Simulation summary

cubic LiTa3N4 (#221) / DFT (r2SCAN) / net magnetization 0.00 μB per atom